First-principles data

According to r2SCAN meta-GGA, W$_{4}$Mn$_{8}$TiTa$_{3}$ (Pm$\bar{3}$m, #221) has a V/N of 14 Å³ per atom.
At the DFT-LDA level, CB$_{4}$Cl$_{6}$O (R3m, #160) (+4.5% shear strain between [11-20] and [0001]) shows a calculated direct band gap of 3.853 eV.
At the HSE06+D3 level, Si$_{20}$H$_{46}$N$_{2}$O$_{2}$Zn$_{2}$ (P$\bar{1}$, #2) shows a calculated band gap E$_{g}$ of 4.3 eV.
At the EAM (force field) level, Ni$_{4}$Fe$_{3}$Co (P4/mmm, #123) (+1.5% shear strain between [100] and [001]) shows an energy relative to the unstrained structure of 0.832 meV atom⁻¹ and a σ$_{shear}$ of 1.599 GPa.
At the r2SCAN+D3(BJ) level, C18H12N2Te2 (C2) shows a CBM effective mass of 1.11 m₀.
At the WC level, Al2MoO6 (P-31m) shows a calculated direct band gap of 2.067 eV.
At the SCAN+rVV10 level, BaSrTaNbO6 (F-43m) shows a V/N of 13 Å³ per atom.
At the rev-vdW-DF2 level, TaZr$_{2}$HfSe$_{8}$ (P2/m, #10) shows a calculated band gap E$_{g}$ of 0.0 eV.
According to PBEsol+U+SOC, Pr$_{2}$O$_{2}$S (P$\bar{3}$m1, #164) (+1% biaxial strain in the (11-20) plane) has a net spin moment of 0.8 μB per atom.
According to HLE17, B$_{5}$P$_{2}$AsSb$_{2}$ (Imm2, #44) has a harmonic average of the effective mass of holes over crystal directions of 0.265 m₀.
According to PBEsol+D3(BJ), Cu$_{3}$AsSe$_{4}$ (Pc, #7) has a mean density of states in a window of roughly ±0.4 eV centred on E$_{F}$ of 0.610 states/eV per atom.
At the r2SCAN meta-GGA level, ZnGa2SnO6 (R3) shows an onset of the high-absorption region (α ≥ 10/μm) of 4.186 eV, a 589 nm reflectivity of 11.98 %, a 589 nm refractive index of 2.059, a 589 nm extinction coefficient of 0.000, a 193 nm refractive index of 2.333 and a 193 nm extinction coefficient of 0.472.
According to DFT (PBEsol), PbGaZn$_{4}$Ag$_{2}$Ba$_{2}$ (C2, #5) has a V/N of 23 Å³ per atom.
According to r2SCAN+D3(BJ), MoSeTe (Pm, #6) (-0.5% biaxial strain in the (001) plane) has a calculated band gap E$_{g}$ of 0.0 eV.
At the DFT-LDA level, Cd$_{4}$Fe$_{5}$Mn (P4/mmm, #123) shows a ΔH$_{f}$ of 0.3 eV atom⁻¹.
According to evGW@r2SCAN, SnSrNa$_{2}$Se$_{4}$ (I$\bar{4}$2m, #121) has a calculated direct band gap of 3.967 eV.